First-principles data

1. cubic hafnium(IV) carbide (space group No. 225), Pt solute, rich limits set by the pure elements or spontaneous vacancies, ignoring other compounds: PBEsol on r2SCAN geometries (remark: the same calculation in r2SCAN missed its lab check; this route is in doubt) Hf-rich equilibrium activation enthalpy of diffusion via V_Hf, with its most stable site as the zero of energy 13.15 eV, Q (V_Hf mechanism, equilibrium, C-rich, from the most stable site) 10.50 eV